Calculated properties

Zn4PSe2I (I-42m, no. 121) was studied in derived from HSE06, and from the study of doping limits (r²SCAN, against HSE06's band edges), where its energy span from the hole-doping limit to the electron-doping limit equals 0.55 eV.
CsRbC2O4 (P21/c, no. 14) was studied in r²SCAN+rVV10, where its density ρ equals 3.59 g cm⁻³, its formation energy with respect to competing phases equals 40 meV per atom and its cohesion energy equals 5.25 eV atom⁻¹.
Y3Ni8Ge8 (I4/mmm, no. 139) (compare: mixture) was studied in LDA, where its LDA equilibrium volume equals 14.51 A^3/atom and its energy of formation ΔEf (DFT-LDA) equals -0.646 eV atom⁻¹.
SmAlO3 (Pnma) was studied in DD-r²SCANH (remark: 4f levels left out), where its lowest direct band-to-band transition energy minus band gap in DD-r2SCANH equals 0.02 eV.
Within HSE06, Pb2ZnSi2O7 (P-421m, no. 113) is found to have a theoretical energy band gap of 4.17 eV.
OsSbAs (Pmn21, no. 31) was studied in r²SCAN+rVV10, where its compression modulus equals 163 GPa.
Zr3TeO8 (1 1 -1) (P1, no. 1) was studied in r²SCAN, where its E_surf equals 0.95 J/m2.
Within r²SCAN, Zn3BeS4 (R3m, no. 160) is found to have a compression modulus of 82 GPa.
Within G₀W₀@r²SCAN (with r²SCAN's spin-orbit coupling added), Zn2Sc3In5Sn2O18 (P3, no. 143) is found to have a minimum vertical band gap from one-shot GW with spin-orbit coupling of 4.31 eV and a theoretical offset of the smallest direct gap above the band gap in G0W0 with SOC of 0.03 eV.
K2Sc6S9 (2-1-12) (P-31m, no. 162) was studied in r²SCAN, where its electron work function equals 3.21 eV.
Within r²SCAN, YGeTe (P4/nmm) (remark: with most of the surface rearranged) is found to have a mean surface energy of the equilibrium morphology of 0.30 J/m2, a percentage of total facet area from the dominant form in the equilibrium morphology of 37 %, a Wulff shape flatness of 1.43, an elongation of the equilibrium crystal shape of 1, an ECS sphericity of 0.91 and a nanoparticle formation energy (size 5 nm) of -0.958 eV atom⁻¹.
Within r²SCAN+U, Bi2Mg6O9 (Aem2, no. 39) is found to have a compression modulus of 100 GPa.